crystal	symmetry	theory	result
trigonal Ba2Cu2FeF11	P32	r²SCAN+U	volume 14.0 Å³/atom
hexagonal RbAu4In6	P-6m2	r2SCAN	absorption of a small sphere in water (400 to 700 nm) 14 μm²/μm³; absorption of a small sphere in water (700 to 1350 nm) 2.5 μm²/μm³
rhombohedral ZrTi2Co9	R-3m	r2SCAN	electrons per atom (filled shells, Zr 4d) 3.2; band centre from the Fermi level (filled shells, Zr 4d) -2.74 eV; electrons per atom (filled shells, Ti 3d) 2.9; band centre from the Fermi level (filled shells, Ti 3d) -2.24 eV; electrons per atom (filled shells, Co 3d) 7.8; band centre from the Fermi level (filled shells, Co 3d) -2.85 eV
tetragonal CeMnGe	P4/nmm	r2SCAN	formation energy -0.65 eV/atom